Calculated properties

- InScB2N4 [P3m1]: DFT (LDA) (remark: doubtful) mean electronic relative permittivity 7.269, long-wavelength refractive index (mean over directions) 2.696
- cubic BaTiO3 [Pm-3m, No. 221]: DFT (PBEsol) mean electronic relative permittivity 6.766, long-wavelength refractive index (mean over directions) 2.601, birefringence (extraordinary less ordinary index) 0.000; vs lab value: refractive index = 2.4 (cubic, single crystal, approximate, above Curie point, interferometry); BaTiO3 (P4mm): electronic permittivity = 5.8 (from n squared), size of the birefringence = 0.064 (single crystal, at 600 nm)